First-principles data

We ran rev-vdW-DF2 on the band of the rock of CH3 bonded to Si (the 2nd highest in wavenumber of 3 such; one mode per cell) at the reacting site after the step O-H* + SiMe3(NEt2) → O-SiMe2(NEt2)* + CH4 on amorphous SiO2 with 4.1 OH per nm² (1.5 nm² cell) (remark: such values missed their lab check in r2SCAN+rVV10; one small patch, and a learned potential made the glass; the product may have lower forms) and found that its wave number (harmonic) is 731 cm⁻¹. We ran PBEsol at r2SCAN's lattice on the Li_Ga-C_O complex in beta-Ga2O3 (C2/m) (charge +2, at a 6-fold site of Ga, 3-fold site of O and a 4-fold site of O, C1 symmetry, local vibrational mode: the 2nd highest of 3, mainly a stretch of O-C) (remark: its lab check passed, but had no case like this; the structure may be metastable in r2SCAN) and found that its wave number within the harmonic approximation is 1264 cm⁻¹. We ran PBEsol on the band of the bend of OH bonded to three Al (the 4th highest in wavenumber of 4 such; 2 modes per cell) at the reacting site after the step O-H* + SiMe3(NMe2) → O-SiMe3* + HNMe2 on hydroxylated α-Al2O3(1-102) (4.1 terminal OH/nm², 4.1 bridging OH/nm²) (cell area 1.2 nm²) (remark: such values missed their lab check in r2SCAN+rVV10; the product may have lower forms) and found that its harmonic vibrational frequency (intensity-weighted average) is 1123 cm⁻¹. We ran HSE06 at r2SCAN's lattice on interstitial C next to interstitial O in 4H-SiC (P63mc) (4H polytype, charge -1, Cs symmetry, local vibrational mode: the 3rd highest of 5 found about its light atoms, shared by the defect's C and O) (remark: may lie within the host's longitudinal optical band) and found that its wave number within the harmonic approximation is 1072 cm⁻¹. When the band of the skeletal bend at O bonded to Al, C and Ga (mixed with the Al-O stretch of O bonded to Al, C and Ga; one mode per cell) at the reacting site before the step O-AlMe(OiPr)* + H2O → O-Al(OH)(OiPr)* + CH4 (earlier: AlMe2(OiPr) monomer binds at O-H and loses Me as CH4) on amorphous InGaZnO4 with 6.9 OH per nm² (1.2 nm² cell) is calculated with rev-vdW-DF2 (remark: such values missed their lab check in r2SCAN+rVV10; one small patch, and a learned potential made the glass), the wave number (harmonic) is 615 cm⁻¹. We ran PBEsol on the band of the symmetric C-H stretch of CH3 bonded to N (one mode per cell) at the reacting site after the step NMe2* → MeN=CH2* + H* (earlier: NMe2 is adsorbed alone) on Mo(110) with no preadsorbed species (cell area 1.1 nm²) (remark: such values missed their lab check in r2SCAN+rVV10; the product may have lower forms) and found that its wave number (harmonic) is 2907 cm⁻¹. When the band of the rock of GeH2 bonded to Ge (mixed with the wag of H bonded to Ge and Si; rock of GeH2 bonded to two Ge; one mode per cell) at the reacting site after the step Ge2H6(g) → Ge2H5* + H* (at the two atoms of one dimer (bare Si and bare Ge)) on clean Si(001)-2×1 (2.4 nm² cell) is calculated with r2SCAN+rVV10 (remark: the product may have lower forms), the wave number (harmonic) is 426 cm⁻¹. We ran rev-vdW-DF2 on the band of the O-H stretch of OH bonded to two Hf (one mode per cell) at the reacting site before the step O-H* + SiMe3(NMe2) → O-SiMe3* + HNMe2 on a-HfO2 surface at a coverage of 6.7 OH/nm² (cell area 1.2 nm²) (remark: such values missed their lab check in r2SCAN+rVV10; one small patch, and a learned potential made the glass) and found that its wave number (harmonic) is 3724 cm⁻¹.